DFT results

Q: What does PBE0-1/3 give for Kr (Fm-3m)?
A: The calculated direct band gap is 10.11 eV.
As measured, Kr (solid, Fm-3m) has a band gap of 11.6 eV (single crystal).

Task: estimate the HISS result for C$_5$H$_4$N$_2$O$_2$ (P2$_1$/m, monoclinic).
Answer: calculated direct band gap 5.098 eV